Simulation summary

With r2SCAN, we obtain for an O atom (bonded to 3 In; 3.54 Å from the defect) at an O vacancy holding one H (charge +1; as H on metal; the missing O was bonded to 2 In and 1 Zn; nearest metals In at 2.1 Å, Zn at 2.5 Å, In at 2.6 Å, Zn at 2.9 Å and Zn at 3.7 Å) in a-InGaZnO4 at a low density of 4.75 g/cm³ (remark: not checked against measurements; a learned potential made the glass; without the cell's charged background, about 0.2 eV higher per unit of positive charge; with the core hole its sign may differ) an initial-state O 1s binding-energy shift (relative to its element's mean in the defect-free film) of 0.11 eV and an initial-state O 1s binding-energy shift (relative to the same atom without the defect) of -0.12 eV.